Simulation summary

When cubic CeAu2In in Fm-3m is calculated with GGA-PBEsol, the mean magnitude of the group velocity on the Fermi surface is 2.056 10⁵ m/s, the spin polarization near the Fermi level is 50.60 % and the maximum spin magnetic moment on a single atom is 0.392 μ_B. We ran PET-OMat-S (machine-learned potential) on RbNaCdSe2 in I-4m2 and found that its polycrystalline shear modulus in the Voigt-Reuss-Hill approximation is 7.06 GPa, its E_Hill is 18.73 GPa, its C11 is 44.10 GPa, its C12 is 8.21 GPa, its C13 is 7.29 GPa and its C33 is 30.60 GPa. We ran GGA-PBEsol on Ba4SnSiO8 in Pm and found that its highest Gamma-point phonon wavenumber of the calculated cell is 857.3 1/cm. When monoclinic Pd4Au in C2/m is calculated with GGA-PBEsol (remark: doubtful: it relaxed to a cell whose proportions differ from the given one's by over 8%; without LO-TO splitting), the maximum zone-center phonon frequency (no LO-TO splitting) is 221 1/cm. When Rh2ZnAl in Fm-3m (+2% uniaxial strain along [001], other dimensions held) is calculated with GGA-PBEsol, the density of states N(E) averaged over approximately E_F ± 0.2 eV is 0.289 states/eV per atom, the mean magnitude of the group velocity on the Fermi surface is 7.494 10⁵ m/s, the E(ε) − E(0) is 5.006 meV/atom and the uniaxial stress σ (positive in tension) is 5.929 GPa. We ran MACE-MPA-0+D3(BJ) (machine-learned potential) on trigonal MgHg2Zn3Se6 in P3m1 (remark: without LO-TO splitting) and found that its maximum zone-center phonon frequency (no LO-TO splitting) is 299 1/cm. We ran r²SCAN on tetragonal CaLaRu2Sn2 in P4mm (+4.5% biaxial strain in the (001) plane) (remark: without LO-TO splitting) and found that its maximum zone-center phonon frequency (no LO-TO splitting) is 195 1/cm. When rhombohedral Ti2AlN in R-3m is calculated with r²SCAN, the basal-plane ρλ is 14.97 10⁻¹⁶ Ω m², the ρ × λ parallel to the c axis is 14.82 10⁻¹⁶ Ω m² and the ΔE relative to P63/mmc is 67.71 meV/atom.